Sn3Ge3Si2 (space group Pmm2), uniaxial strain ∥ [010]: +2% / PET-OMAD-S (machine-learned potential) / E_strain 2.363 meV atom⁻¹ / longitudinal stress in uniaxial tension (+) or compression (−) 1.419 GPa